DFT results

HSE06 run on monoclinic HfO2, interstitial molybdenum atom finished: nearest-neighbor Mo-O distance (charge state 0) = 2.11 Å
r2SCAN run on cubic perovskite SrTiO3, interstitial molybdenum atom finished: nearest-neighbor Mo-O distance (charge state +6) = 1.76 Å, nearest-neighbor Mo-O distance (charge state +5) = 1.85 Å, nearest-neighbor Mo-O distance (charge state +2) = 2.05 Å, nearest-neighbor Mo-O distance (charge state +1) = 2.09 Å
HSE06 run on t-ZrO2, molybdenum at the zirconium position finished: nearest-neighbor Mo-O distance (charge state +2) = 1.79 Å, displacement of Mo from the lattice site in charge state +2 = 0.00 Å, nearest-neighbor Mo-O distance (charge state +1) = 1.87 Å, displacement of Mo from the lattice site in charge state +1 = 0.00 Å, nearest-neighbor Mo-O distance (charge state 0) = 2.00 Å, displacement of Mo from the lattice site in charge state 0 = 0.01 Å
r2SCAN run on Pb2ZrTiO6 (R3m), molybdenum at the lead position, at the 3a Wyckoff position with 9 O nearest neighbours, average distance 2.77 Å finished: nearest-neighbor Mo-O distance (charge state -3) = 2.16 Å, displacement of Mo from the lattice site in charge state -3 = 1.44 Å, nearest-neighbor Mo-O distance (charge state -4) = 2.14 Å, displacement of Mo from the lattice site in charge state -4 = 1.45 Å